Calculated properties

Within r2SCAN+rVV10, a C atom (in a molecule with no bond to the surface; bonded to 2 H and 2 C; one of 2 alike) of intact adsorbed BuNH2 on hydroxylated α-Al<sub>2</sub>O<sub>3</sub>(0001) termination with 15.3 μ-OH/nm² (coverage 0.73 × 10¹⁴ cm⁻²) is found to have a bond length C-H of 1.10 Å, a shortest bond length C-C of 1.52 Å, a longest bond length C-C of 1.53 Å and a height above the adsorbate-free surface's top heavy atom of 3.2 Å.
A C atom (in C6H14N; bonded to H, N and 2 C; one of 2 alike) of the adsorbed product of the step SiH3(NiPr2) → SiH3* + NiPr2* on pristine (110) facet of rutile-type TiO<sub>2</sub> (coverage 0.87 × 10¹⁴ cm⁻²) was studied in r2SCAN+rVV10 (remark: the product may have lower forms), where its bond length C-H equals 1.09 Å, its bond length C-N equals 1.48 Å, its shortest bond length C-C equals 1.52 Å, its longest bond length C-C equals 1.53 Å and its height above the adsorbate-free surface's top heavy atom equals 2.1 Å.
A C atom (bonded to 3 H and C) of intact adsorbed RuCpEt(CO)2 on pristine Cu(111) (coverage 1.14 × 10¹⁴ cm⁻²) was studied in r2SCAN+rVV10, where its bond length C-H equals 1.10 Å, its bond length C-C equals 1.51 Å and its height above the adsorbate-free surface's top heavy atom equals 3.1 Å.
Within r2SCAN+rVV10, a C atom (in C5H13O2Si; bonded to 3 H and O; one of 2 alike) of reacted Si(nPr)(OMe)3 (split into C5H13O2Si (on W) and CH3O (on W)) on pristine W(110) (coverage 0.67 × 10¹⁴ cm⁻²) (remark: other products may be lower) is found to have a bond length C-H of 1.09 Å, a bond length C-O of 1.43 Å and a height above the adsorbate-free surface's top heavy atom of 3.2 Å.
A C atom (in a molecule with no bond to the surface; bonded to 2 H and 2 C; one of 2 alike) of intact adsorbed 3-hexyne on am-HfO<sub>2</sub> with a surface OH concentration of 6.7 per nm² (coverage 0.84 × 10¹⁴ cm⁻²) was studied in r2SCAN+rVV10 (remark: one small patch, and a learned potential made the glass), where its bond length C-H equals 1.10 Å, its shortest bond length C-C equals 1.46 Å, its longest bond length C-C equals 1.53 Å and its height above the adsorbate-free surface's top heavy atom equals -0.1 Å.
A C atom (in CH3AlCl; bonded to 3 H and Al) of reacted AlMe2Cl (split into CH3AlCl (on Si) and CH3 (on Si)) on Si(111)-2×2 with adatoms plus rest atoms, clean (coverage 0.65 × 10¹⁴ cm⁻²) was studied in r2SCAN+rVV10 (remark: the real surface's full reconstruction is left out; other products may be lower), where its bond length C-H equals 1.09 Å, its bond length C-Al equals 1.95 Å and its height above the adsorbate-free surface's top heavy atom equals 2.6 Å.
Within r2SCAN+rVV10, a C atom (bonded to H and 2 C, and to 3 Mo of the surface) of intact adsorbed RuCp2 on pristine Mo(110) (coverage 0.89 × 10¹⁴ cm⁻²) (remark: partly dissociated, with a bond stretched by over 18%) is found to have a bond length C-H of 1.09 Å, a shortest bond length C-C of 1.47 Å, a longest bond length C-C of 1.52 Å, a shortest bond length C-Mo (to the surface) of 2.49 Å, a longest bond length C-Mo (to the surface) of 2.66 Å and a height above the adsorbate-free surface's top heavy atom of 2.0 Å.
Within r2SCAN+rVV10, a C atom (in C5H16NSi, which has no bond to the surface; bonded to 3 H and Si; C-Si 1.85 Å; one of 2 alike) of reacted SiMe3(NMe2) (turned into C5H16NSi (with H from the slab, with no bond to the surface)) on GaAs(100)-(2×2), ending in As dimers with one H each (coverage 0.78 × 10¹⁴ cm⁻²) (remark: other products may be lower) is found to have a bond length C-H of 1.09 Å and a height above the adsorbate-free surface's top heavy atom of 2.1 Å.
A C atom (bonded to 3 H and Si; one of 2 alike) of intact adsorbed SiMe2(NMe2)2 on bare InP(110) (coverage 0.68 per nm²) was studied in r2SCAN+rVV10, where its bond length C-H equals 1.09 Å, its bond length C-Si equals 1.86 Å and its height above the adsorbate-free surface's top heavy atom equals 3.4 Å.
Within r2SCAN+rVV10, a C atom (in a molecule with no bond to the surface; bonded to 3 H and C) of intact adsorbed BuPO3H2 on (101) surface of α-cristobalite SiO<sub>2</sub> bearing 2.4 trimethylsiloxy and 2.4 OH groups per square nanometer (coverage 0.61 × 10¹⁴ cm⁻²) (remark: one of several forms of this termination) is found to have a bond length C-H of 1.09 Å, a bond length C-C of 1.52 Å and a height above the adsorbate-free surface's top heavy atom of 2.6 Å.
A C atom (bonded to H and 2 C, and to Pd of the surface; one of 5 alike) of intact adsorbed aniline on pristine Pd(111) (coverage 0.95 × 10¹⁴ cm⁻²) was studied in r2SCAN+rVV10, where its bond length C-H equals 1.09 Å, its shortest bond length C-C equals 1.43 Å, its longest bond length C-C equals 1.45 Å, its bond length C-Pd (to the surface) equals 2.18 Å and its height above the adsorbate-free surface's top heavy atom equals 2.1 Å.
A C atom (in C8H18N2W; bonded to 3 H and C; one of 6 alike) of the adsorbed product of the step O-H* + O-W(NtBu)2(NMe2)* → (O)2W(NtBu)2* + HNMe2 (earlier: W(NtBu)2(NMe2)2 binds at O-H and loses NMe2 as HNMe2) on amorphous InGaZnO4 with 6.9 OH per nm² (coverage 0.86 per nm²) was studied in r2SCAN+rVV10 (remark: one small patch, and a learned potential made the glass; the surface is metastable, as it has a lower form; the product may have lower forms), where its bond length C-H equals 1.09 Å, its bond length C-C equals 1.53 Å and its height above the adsorbate-free surface's top heavy atom equals 3.6 Å.